DFT results

Mg3ZnSeTe3 (Cm) was studied in DFT (r2SCAN), where its lattice constant a equals 14.67 Å, its lattice constant b equals 4.416 Å, its lattice constant c equals 7.657 Å, its density equals 4.075 g/cm³, its mean distance to the nearest neighbour equals 2.637 Å and its β of the conventional cell equals 99.71 °.
Within DFT-PBEsol, Co3Mo (I4/mmm, #139) is found to have a lattice constant a of 3.557 Å, a lattice constant c of 7.100 Å, a density of 10.09 g/cm³, a mean distance to the nearest neighbour of 2.513 Å and a mean distance from Mo to its 12 nearest neighbours of 2.513 Å.
Within hybrid DFT (HSE06), Zn2HgMgTe4 (Cm, #8) is found to have a lattice constant a of 16.51 Å, a lattice constant b of 4.463 Å, a lattice constant c of 7.757 Å, a density of 5.667 g/cm³, a mean distance to the nearest neighbour of 2.703 Å and a β of the conventional cell of 117.4 °.
Within hybrid DFT (HSE06), SrCu2Te2 (Fmmm) is found to have a lattice constant a of 4.176 Å, a lattice constant c of 14.19 Å, a density of 6.309 g/cm³, a mean distance to the nearest neighbour of 2.841 Å and a mean distance from Cu to its 8 nearest neighbours of 2.815 Å.
Y2Cu2GeSn (P3m1) was studied in DFT (r2SCAN), where its lattice constant a equals 4.384 Å, its lattice constant c equals 7.268 Å, its density equals 6.812 g/cm³ and its mean distance to the nearest neighbour equals 2.697 Å.
InGa5Sb6 (R3) (+2% biaxial strain in the (0001) plane) was studied in DFT (r2SCAN), where its lattice constant a equals 7.721 Å, its lattice constant c equals 21.48 Å, its density equals 5.364 g/cm³, its mean distance to the nearest neighbour equals 2.692 Å, its shortest distance from In to its first shell of neighbours equals 2.814 Å and its longest distance from In to its first shell of neighbours equals 2.837 Å.
Within hybrid DFT (HSE06), Fe2LiIO6 (R3, #146) is found to have a lattice constant a of 5.359 Å, a lattice constant c of 13.87 Å, a density of 4.931 g/cm³ and a mean distance to the nearest neighbour of 1.933 Å.
Within DFT (r2SCAN), Cd2MgBeTe4 (P-42m, #111) (+1.6% equibiaxial strain in (001)) is found to have a lattice constant a of 6.424 Å, a lattice constant c of 6.145 Å, a density of 5.032 g/cm³, a mean distance to the nearest neighbour of 2.629 Å, a shortest distance from Te to its first shell of neighbours of 2.508 Å and a longest distance from Te to its first shell of neighbours of 2.839 Å.